DFT results

A 2D sheet of In3Ga3Se4Te2 was studied in r2SCAN (remark: doubtful), where its electron affinity equals 3.97 eV.
Within PBE, a 2D sheet of rhombohedral NiTiCl6 in #146 (1 layer thick) is found to have an ionization potential of 6.92 eV.
An In dopant on a Si site (In_Si) (site 6 of 13) in monoclinic ordered Ge0.1875Si0.8125 in #8 (site fraction 1/26) was studied in PBEsol (remark: doubtful), where its net spin moment of the cell equals 0.015 μB and its largest spin moment on one atom equals 0.002 μB.
The (11-20) surface of rhombohedral LiMoC2 in #166 (film 6.1 angstroms in thickness) was studied in r2SCAN, where its mean distance to the nearest neighbour equals 1.974 Å, its distance between the film's outermost nuclei equals 4.808 Å and its shortest distance between two atoms equals 1.874 Å.